DFT results

| compound | space group | case | method | remark | net magnetic moment of the simulation cell (spin only) [μ_B] | maximum local spin moment [μ_B] |
|---|---|---|---|---|---|---|
| GaAl7P8 | P-42m | Si substituting for Al (site 2 of 4), 1 in 14 | DFT (PBEsol) | doubtful | 0.136 | 0.011 |
| ScSbSe2Te | - | neutral Te-on-Sb antisite (site 3 of 3) in a sheet, 30-atom cell | r2SCAN+rVV10 | doubtful | 0.333 | 0.106 |
| delafossite CuGaO2 | R-3m | Na substituting for Ga, 7.69% Na | SOGGA | - | 1.999 | 0.151 |
| In2GaN3 | C2221 | neutral Ga vacancy, 24-atom cell | AK13 | - | 2.999 | 0.626 |
| MnTe2S6 | C2/m | neutral vacancy on the sulfur sublattice (next to 1 Mn), 27-atom cell | rVV10 | - | 9 | 2.949 |
| CsCr5Se8 | C2/m | neutral vacancy on the chromium sublattice (site 3 of 3), 28-atom cell | optPBE-vdW | - | 24 | 2.923 |
| wolframite-type NiMoO4 | P2/c | palladium-for-molybdenum substitution, 1 in 4 | DFT (PBEsol) | - | 6 | 1.198 |
| Ga6As5Sb | P3m1 | germanium-for-antimony substitution, 1 in 4 | r2SCAN+D3(BJ)-ATM | doubtful: the moment doesn't fit the electron count, so bands are partly filled on this k-mesh | 0.556 | 0.064 |